Simulation summary

MACE-MPA-0 (machine-learned potential) gives Ni3ZnAl2 (P4/mmm) (remark: without LO-TO splitting) a highest optical phonon frequency at Γ of 319 cm⁻¹.
DFT-PBEsol predicts that HfIrAl2 (Cmcm) (remark: without LO-TO splitting) has a highest optical phonon frequency at Γ of 389 cm⁻¹.
DFT-PBEsol gives orthorhombic ZnCs2Si (Cmcm, orthorhombic) (remark: without LO-TO splitting) a highest optical phonon frequency at Γ of 342 cm⁻¹.
PET-MAD-S 1.6 (machine-learned potential) gives Y8Zn2In (C2/m) (remark: without LO-TO splitting) a highest optical phonon frequency at Γ of 180 cm⁻¹.
DFT-PBEsol gives Y3NiIn3Sn2 (P-62m) (remark: without LO-TO splitting) a highest optical phonon frequency at Γ of 184 cm⁻¹.
rVV10 gives monoclinic Mn2GeBr6 (C2/m, monoclinic) (remark: without LO-TO splitting) a highest optical phonon frequency at Γ of 193 cm⁻¹.
DFT-PBEsol gives tetragonal TiSc4N4 (I4/m, tetragonal) (remark: without LO-TO splitting) a highest optical phonon frequency at Γ of 601 cm⁻¹.
PET-MAD-S 1.6 (machine-learned potential) predicts that RbKAu2 (Amm2) (remark: without LO-TO splitting) has a highest optical phonon frequency at Γ of 113 cm⁻¹.
DFT-PBEsol gives tetragonal Pd5Hf3 (P4/mmm, tetragonal) (remark: without LO-TO splitting) a highest optical phonon frequency at Γ of 186 cm⁻¹.
DFT-PBEsol gives cubic AlPtFeHf (F-43m, cubic) (remark: without LO-TO splitting) a highest optical phonon frequency at Γ of 271 cm⁻¹.
DFT-PBEsol gives Fe2Pd8Au (C2/m) (remark: without LO-TO splitting) a highest optical phonon frequency at Γ of 223 cm⁻¹.
DFT-PBEsol gives tetragonal Al2Zn2Mg (I4/mmm, tetragonal) (remark: without LO-TO splitting) a highest optical phonon frequency at Γ of 327 cm⁻¹.
PET-MAD-S 1.6 (machine-learned potential) gives ScNbGe (I4/mmm) (remark: without LO-TO splitting) a highest optical phonon frequency at Γ of 234 cm⁻¹.
MACE-MPA-0 (machine-learned potential) predicts that tetragonal CuRu2O6 (P4_2/mnm, tetragonal) (remark: without LO-TO splitting) has a highest optical phonon frequency at Γ of 625 cm⁻¹.
PET-MAD-S 1.6 (machine-learned potential) predicts that Zr4PtAg (P4/mmm) (remark: without LO-TO splitting) has a highest optical phonon frequency at Γ of 216 cm⁻¹.
MACE-MPA-0 (machine-learned potential) gives orthorhombic Cu2GeSe2Te (Imm2, orthorhombic) (remark: without LO-TO splitting) a highest optical phonon frequency at Γ of 229 cm⁻¹.